Simulation summary

Crystal  Symmetry  System  Method  Remark  Result
Rb2Mg3GeP4  C222  He_{i}^0 defect, 30-atom cell, from the pure elements  PBEsol  -  formation energy E_f 0.46 eV
MgCuAs(11-20)  P3m1  4.1 Å film  AM05  -  CBM depth below vacuum 3.78 eV
Ca6SnO8  Fm-3m  S substituting for O (6-fold site), 1 in 16  PBEsol  -  substitutional energy 3.62 eV
silver tetracyanoborate  P-43m  -  r²SCAN  -  volume per atom 18.9 Å³/atom
Ti5Ge(100)  Cmmm  5.8 Å film  r²SCAN  -  WF 3.89 eV
MgHg2STeSe  Cm  -  LDA  doubtful: it includes the strain energy of another functional's geometry  energy relative to the composition-weighted average of MgHg2STe2 and MgHg2SSe2 in their P3m1 forms 1.956 meV/atom
Sr3Ti2RuO9  Cmmm  Nb_{Ti} defect, 1 in 4  PBEsol  doubtful  DOS spin polarization near EF -6.51 %
Sr6RhPt  P-31c  neutral Pt interstitial, 32-atom cell, from the pure elements  TM  doubtful: it includes the strain energy of another functional's geometry  formation energy E_f -0.75 eV
CoNiCu2  R3m  (11-20) surface, 5.0 Å film  r²SCAN  -  magnetic moment per atom 0.67 Bohr magnetons per atom
Ag7Cu2  C2/m  B_{i}^0 defect, 36-atom cell, Cu-rich  PET-MAD-S 1.6 (machine-learned potential)  -  formation energy E_f 1.49 eV
ZnAl3  -  thin film exposing the (110) face, about 8 Å thick ({100} on the underlying cubic axes), with Ga for the outermost Al  rev-vdW-DF2  -  electronic DOS in a window of about ±0.2 eV centered on the Fermi energy 0.468 states/eV per atom
FeB-type zirconium monogermanide(110)  -  5.1 Å film  HSE06  doubtful: it includes the strain energy of another functional's geometry  γ_surf 1.55 J/m²
ordered Sc0.5Al0.5N  Pmc21  Hg_{Al} defect, 1 in 8  LDA  doubtful: the moment doesn't fit the electron count, so bands are partly filled on this k-mesh  net spin magnetic moment per cell 0.652 Bohr magnetons; largest on-site spin moment 0.134 Bohr magnetons
InRhF6  C2/m  -  rVV10  -  volume per atom 13.5 Å³/atom
rhombohedral bismuth telluride  -  two-dimensional crystal, 2 layers  r2SCAN+D3(BJ)  -  ⟨dNN⟩ 3.097 Å; geometric thickness (center to center of the outermost atoms) 18.06 Å; avg. interlayer spacing 10.53 Å
simple cubic polonium(110)  -  11.7 Å film  r²SCAN  -  ⟨dNN⟩ 3.252 Å; height difference between the highest and lowest nuclei in the film 9.163 Å; shortest interatomic distance 3.231 Å